Simulation summary

Compound & Space group & Theory & Result \\
\hline
orthorhombic Fe$_2$CoSn$_3$ & Cmmm & r2SCAN & electric field gradient V$_{zz}$ at Fe -3.61 ×10²¹ V/m²; EFG asymmetry (Fe) 0.54; electric field gradient V$_{zz}$ at Co 1.11 ×10²¹ V/m²; EFG asymmetry (Co) 0.77; Co quadrupolar coupling constant C$_Q$ (absolute value) 11.3 MHz; highest Co NQR frequency 2.26 MHz \\
tetragonal IrPdSb & P4/nmm & r2SCAN & formation enthalpy -0.24 eV per atom \\
Hf4NiGa & P4/mcc & r2SCAN & total m$_s$ (with SOC) 0.36 μB per formula unit \\
rhombohedral Nb$_3$W$_2$Mo$_2$ & R$\bar{3}$m & r2SCAN & N(E$_F$) with SOC 0.47 per eV per atom \\
cubic Rb$_2$LiLuBr$_6$ & Fm$\bar{3}$m & r2SCAN+rVV10 shifted to the HSE06 gap & photon energy at which the direct absorption coefficient reaches 10 μm⁻¹ 5.92 eV; direct absorption coefficient at 589 nm 0.00 per μm; ideal solar cell efficiency for a 0.5 μm thick absorber with direct absorption only 0.0 % \\
rhombohedral Tl$_4$Pu$_3$TiS$_8$ & R$\bar{3}$m & r2SCAN+rVV10 & per-atom electron population of the occupied Tl(6s) states 1.9; occupied Tl 6s band center relative to the valence band maximum -5.27 eV; per-atom electron population of the occupied Tl(6p) states 0.9; per-atom electron population of the occupied Pu(6d) states 2.1; per-atom electron population of the occupied Pu(5f) states 5.3; occupied Pu 5f band center relative to the valence band maximum -0.90 eV \\
hexagonal Sc$_3$Rh$_2$PtGa$_3$ & P$\bar{6}$2m & r2SCAN & computed E$_{gap}$ 0.00 eV \\
cubic Sc$_3$HgO & Pm$\bar{3}$m & r2SCAN & average volume per atom 17.0 A^3/atom \\
orthorhombic Sr$_2$CaWN$_4$ & Pmn2$_1$ & r2SCAN & electric field gradient V$_{zz}$ at Sr -4.95 ×10²¹ V/m²; EFG asymmetry (Sr) 0.20; Sr quadrupolar coupling constant C$_Q$ (absolute value) 36.5 MHz; highest Sr NQR frequency 6.07 MHz; electric field gradient V$_{zz}$ at Ca 1.68 ×10²¹ V/m²; EFG asymmetry (Ca) 0.12 \\
orthorhombic Ag$_5$Au$_2$Al & Pbam & r2SCAN & electric field gradient V$_{zz}$ at Al 0.89 ×10²¹ V/m²; EFG asymmetry (Al) 0.12; Al quadrupolar coupling constant C$_Q$ (absolute value) 3.15 MHz; highest Al NQR frequency 0.944 MHz \\
tetragonal Sr$_2$RhAg$_3$Sn$_4$ & P$\bar{4}$m2 & r2SCAN & interband part of Im ε(ω) at a photon energy of 3 eV 9.2; interband part of Im ε(ω) at a photon energy of 5 eV 5.5 \\
trigonal Ge$_3$Te$_2$Se & P$\bar{3}$m1 & r2SCAN+rVV10 & occupied Te 5p band center relative to the valence band maximum -3.46 eV; per-atom electron population of the occupied Se(4p) states 4.3; occupied Se 4p band center relative to the valence band maximum -3.75 eV \\
monoclinic Fe$_2$Pd$_8$Sn & C2/m & r2SCAN & per-atom electron population of the occupied Fe(3d) states 6.4; barycentre of the filled part of the Fe 3d band referenced to the Fermi energy -3.97 eV; per-atom electron population of the occupied Pd(4d) states 9.4; barycentre of the filled part of the Pd 4d band referenced to the Fermi energy -2.97 eV; per-atom electron population of the occupied Sn(5s) states 1.4; barycentre of the filled part of the Sn 5s band referenced to the Fermi energy -8.14 eV \\
orthorhombic HoPdGa$_2$ & Cmcm & r2SCAN & electronic density of states at the Fermi level N(E$_F$) 0.37 per eV per atom \\
tetragonal CoIrPd & I4mm & r2SCAN & average volume per atom 13.6 A^3/atom \\
monoclinic Sr$_2$CuCl$_6$ & P2$_1$/c & r2SCAN+U+rVV10 & magnetization M 0.11 μB/atom \\